Calculated properties

Calculations on PdAlO2 in R-3m with SevenNet-0 (machine-learned potential) (remark: without LO-TO splitting) yield a top optical phonon of 645 cm⁻¹. Calculations on rhombohedral GaIn6Sb2As5 in R3m, No. 160 with PET-OMat-S (machine-learned potential) (remark: without LO-TO splitting) yield a top optical phonon of 208 cm⁻¹. With DFT (r2SCAN), we obtain for orthorhombic BeHgMgTe3 in Imm2, No. 44 (remark: without LO-TO splitting) a top optical phonon of 428 cm⁻¹. Calculations on tetragonal SrRhGa in P4/nmm, No. 129 (biaxially strained by +1.5% in the (001) plane) with DFT (r2SCAN) (remark: without LO-TO splitting) yield a top optical phonon of 217 cm⁻¹. With DFT (PBEsol), we obtain for tetragonal V4N3 in I4/mmm, No. 139 (remark: without LO-TO splitting) a top optical phonon of 715 cm⁻¹. Calculations on TiCr2 in Fd-3m (+3.38% shear strain between [001] and [110]) with HSE12 (remark: without LO-TO splitting) yield a top optical phonon of 410 cm⁻¹. Calculations on orthorhombic Sr2CdO3 in Imm2, No. 44 (biaxially strained by +1.6% in the (001) plane) with SevenNet-l3i5 (machine-learned potential) (remark: without LO-TO splitting) yield a top optical phonon of 415 cm⁻¹. Calculations on orthorhombic GaIn4P2As3 in Imm2, No. 44 with DFT (r2SCAN) (remark: without LO-TO splitting) yield a top optical phonon of 329 cm⁻¹. With DFT (r2SCAN), we obtain for rhombohedral MgCdZn5Se7 in R3m, No. 160 (remark: without LO-TO splitting) a top optical phonon of 329 cm⁻¹. With HISS, we obtain for tetragonal NbPtAl2 in P4/mmm, No. 123 (remark: without LO-TO splitting) a top optical phonon of 351 cm⁻¹. Calculations on ZrPtZn2 in Cmcm with DFT (PBEsol) (remark: without LO-TO splitting) yield a top optical phonon of 234 cm⁻¹. With MEAM (force field), we obtain for Cu3Au-type PtCu3 (biaxially strained by +1.2% in the (001) plane) (remark: without LO-TO splitting) a top optical phonon of 201 cm⁻¹.